Calculated properties

AgH8Li2N4Na (C2) / PBEsol / V/N: 9.6 Å3/atom
Al3As2P (Imm2), [010] axis strained uniaxially by -0.5% / PBEsol / wavenumber of the lowest-lying optical phonon at the Brillouin zone centre (negative if imaginary): 91.58 cm-1 / orientationally averaged electronic relative permittivity ε_r,∞: 9.115 / polarization-averaged long-wavelength refractive index: 3.019
Ca2MgOsO6 (Fm-3m), on the lattice of Sr2MgOsO6 / PBEsol / density of states within about 0.2 eV of the Fermi energy: 0.411 states/eV per atom / spin polarization around the Fermi energy: 41.85 % / highest spin magnetic moment among all atomic sites: 1.124 μ_B
PbZrO2Se (P4/mmm) / MACE-MPA-0 (machine-learned potential) / V/N: 19.8 Å3/atom
AuCuSn2 (Imm2) / PET-OMat-S (machine-learned potential) / B_0: 76 GPa
AgCl2Rb (P-3m1) / PW91 / heat of formation: -1.32 eV/atom
TaNbP2 (Imm2), -2% biaxial strain in the (001) plane / PBE / E(ε) − E(0): 15.39 meV/atom / average in-plane stress (σ_xx + σ_yy)/2 (tensile > 0): -7.688 GPa
C4Si (R3m), ε_biax = +2% in the (0001) plane / PBE / E(ε) − E(0): 12.83 meV/atom / average in-plane stress (σ_xx + σ_yy)/2 (tensile > 0): 13.25 GPa